| compound | system | functional | remark | result |
|---|---|---|---|---|
| otherwise H-terminated Si(110) | band of the Si-H stretch of SiH2 bonded to C and Si (2 modes per cell) at the reacting site after the step SiH3CH3(g) → SiH2CH3* + H* (at two bonded surface atoms (bare Si and bare Si)), cell covering 1.3 square nanometres | rev-vdW-DF2 | the product may have lower forms | average bond length for the stretching mode 1.497 angstrom |
| regular Si-O bond near the interface of SiO2 on GaN(1-100) | 1.3 Å into the amorphous SiO2 from interface 1, total charge 0, reaction: Si-O + H2 → Si-H + H-O | r2SCAN | one path at one site in one model; only H's modes are counted; not checked against measurements | ZPE correction to the forward barrier (H) 0.081 eV; zero-point energy correction to the forward activation energy, with deuterium 0.057 eV; zero-point shift of the backward barrier, protium -0.124 eV; change in reverse barrier height due to zero-point energy, D case -0.088 eV; zero-point vibrational energy (ZPVE) correction to the energy of reaction, with H 0.205 eV; reaction-energy shift from zero-point motion for ²H 0.145 eV |
| hexafluorobutadiene adsorbed on bare α-quartz SiO2(0001), closed by siloxane bridges | 0.70 intact molecules per nm² | r²SCAN+rVV10 | - | d_min(C_ads···Si_surf), nonbonded 3.43 angstrom |
| aqueous-phase attack of H2O on the oxide of SiGe (modeled by the Ge(OH)₃-OSi(OH)₃ cluster) with rupture of the Ge–O bond | 3 additional explicit water molecules, pure water, associative mechanism | ωB97M-V/SMD//B3LYP-D4 | this method missed its lab check; in ωB97M-V/SMD it lies below a neighboring minimum, so is no barrier from that side | ΔG_TS1 relative to the sum of the isolated reactants (Ge–O bond making, T = 25 °C) 18.7 kJ/mol; G(TS2, 2 H transfers) − G(separated reactants) at 25 °C 44.9 kJ/mol; free energy of the H-transfer transition state TS3 relative to the isolated reactants at 25 °C 43.4 kJ/mol |
| reaction MoF₅* + H* → MoF₄* + HF* on Si-terminated Mo₃Si(110) | - | r²SCAN+rVV10//rev-vdW-DF2 | this method puts whole depositions too far uphill; a bond is so stretched that an adsorbate may be little more than its pieces | reaction energy for separately adsorbed reactants and products 0.49 eV |
| the reaction CH3CH2OH* + F* → CH3CH2O* + HF* on Ir(111) | - | r²SCAN+rVV10//rev-vdW-DF2 | not checked against measurements | reaction energy for separately adsorbed reactants and products 0.26 eV |
| the gas-phase reaction BH(NMe2)2 → BH(NMe2) + NMe2 | - | a collision-limit estimate on PBE0-D3(BJ) | not checked against measurements | upper-limit estimate of log10(k∞ / s⁻¹) at T = 200 °C -30.0; upper-limit estimate of log10(k∞ / s⁻¹) at T = 300 °C -21.3; upper-limit estimate of log10(k∞ / s⁻¹) at T = 400 °C -15.1 |
| amorphous InGaZnO4 | Ga atom (neighbours O at 1.75, 1.76 and 1.79 Å; nearest metal Ga at 3.04 Å; 2.08 Å from the defect) at an O vacancy (charge +2; the missing O was bonded to 2 Ga and 1 Zn; nearest metals Zn at 1.9 Å, Ga at 2.1 Å, Ga at 2.7 Å, In at 3.6 Å and Ga at 3.8 Å) | HSE06 on r²SCAN geometries | such values missed their lab check; a learned potential made the glass; includes a lasting rearrangement of the glass | C_Q(⁷¹Ga) 68.7 MHz; electric-field-gradient (EFG) asymmetry η 0.20 |
| AlN(0001) with NH₃ adsorbed on a quarter of the first-layer Al atoms and NH₂ on all the others | C atom (in C5HF6O2, which has no bond to the surface; bonded to H and 2 C) of reacted hexafluoroacetylacetone (enol) (split into C5HF6O2 (with no bond to the surface) and H (on N)), surface coverage 1.00 nm⁻² | r²SCAN on r²SCAN+rVV10 geometries | the slab has an unscreened polarization field; other products may be lower | ground-state q_Bader(C) 0.06 e; Bader charge of C with the core hole (hole charge included) -1.23 e; Bader electron gain ΔN of the adsorbate in response to core ionization (overestimates the transferred charge) 0.08 |
| loss of one F atom from adsorbed CF₃ to the Ru(0001) surface, leaving CF₂* and F* | - | harmonic transition-state theory on optB88-vdW//rev-vdW-DF2 | the same calculation in rev-vdW-DF2 missed its lab check on barriers | log10(k1/s⁻¹), forward step, T = 200 °C 11.9; log10(k1/s⁻¹), forward step, T = 300 °C 12.1; log10(k1/s⁻¹), forward step, T = 400 °C 12.2; log10 of the reverse rate constant in s⁻¹ at 300 °C, per site at unit coverages 6.9 |
| reaction InHBr₂(g) → InHBr(g) + Br(g) | - | B2GP-PLYP-D3(BJ)//ωB97X-D3(BJ) | not checked against measurements | bond dissociation energy at 0 K 3.38 eV |
| amorphous oxide with a metal composition of In:Ga:Zn = 2:1:1 | O atom (bonded to 2 Ga and 2 Zn; 2.82 Å from the defect) at an O vacancy (charge +2; the missing O was bonded to 1 In and 2 Ga; nearest metals In at 2.0 Å, Ga at 2.6 Å, Ga at 2.7 Å, Zn at 3.1 Å and Zn at 3.3 Å) | r2SCAN | not checked against measurements; a learned potential made the glass; without the cell's charged background, about 0.2 eV higher per unit of positive charge; with the core hole its sign may differ | initial-state O 1s core-level shift (CLS) from the mean O binding energy in the defect-free film 0.75 eV; change in the atom's initial-state O 1s binding energy on introducing the defect 0.27 eV |